First-principles data

When Fe₅Co₆Ga in Cmmm (+0.75% shear deformation between [001] and [010]) is calculated with WC, the average DOS within approximately ±0.4 eV of the Fermi level is 0.778 states/eV per atom, the spin polarization near the Fermi level is -57.44 % and the largest atomic spin magnetic moment is 2.741 μB.
When TaNbAl6 in Cmmm is calculated with r2SCAN meta-GGA, the volumetric mass density is 5.762 g cm⁻³, the average nearest-neighbor distance ⟨dNN⟩ is 2.709 angstrom, the a-axis lattice constant is 5.423 angstrom, the cell parameter along the b axis is 16.27 angstrom and the c-axis length is 8.541 angstrom.
When ordered Ga₀.₅Al₀.₅Se₀.₈₇₅S₀.₁₂₅ in P3m1 (+4.5% (0001) biaxial strain, out-of-plane dimension fixed) is calculated with HISS, the computed band-gap energy is 1.4 eV.
When SrCaF4 in Cmcm is calculated with DFT (PBEsol), the volume is 18 Å^3/atom.
When CoAg₂Cu₂ in I4/mmm (under biaxial strain of +2% in the (001) plane) is calculated with HSE06 hybrid DFT, the net magnetic moment μ is 0.4 μB per atom.
When 1T-titanium(IV) selenide in P3̄m1 (uniaxial strain ∥ [112̄0]: +1.5%) is calculated with r2SCAN+D3(BJ), the mean strain normal to the load axis is -0.375 %.
When indium monoantimonide in P4₂/mnm is calculated with HSE06 hybrid DFT, the computed lowest direct bandgap is 0.322 eV. When InSb (F-43m) is measured, the band gap is 0.17 eV (298 K).
When ditungsten nitride in P3̄1m (cell parameters taken from Cr₂N) is calculated with MACE-MPA-0 (machine-learned potential), the Hill shear modulus is 205.1 GPa, the Young's modulus E in the Hill approximation is 571.3 GPa, the c11 is 1103 GPa, the c12 is 679.3 GPa, the c13 is 834.6 GPa and the c33 is 1175 GPa. When W2N (fcc, Fm-3m) is measured, the Young's modulus is 388 GPa (N-deficient film, residual compressive stress 1.78 GPa).